Simulation summary

r2SCAN predicts that NbWB in P2₁/m, monoclinic has a density of states within about 0.4 eV of the Fermi level of 0.285 states/eV per atom.

LAK gives Hf substituting for Al (12-fold site) in Fe5Al8 in I-43m (1 in 16) a density of states within about 0.4 eV of the Fermi level of 0.483 states/eV per atom, a spin polarisation near the Fermi level of -34.63 %, a net spin moment of the cell of 18.88 μB and a largest spin moment on one atom of 2.455 μB.

HSE06 predicts that a neutral Se-on-Te antisite (site 1 of 3) in Pt3SSe2Te3 in Cm (27-atom cell) has a density of states within about 0.4 eV of the Fermi level of 0.184 states/eV per atom.

vdW-DF2 gives a Zn_{Ir} center in A15 Nb₃Ir (1 out of 8) a density of states within about 0.4 eV of the Fermi level of 0.853 states/eV per atom.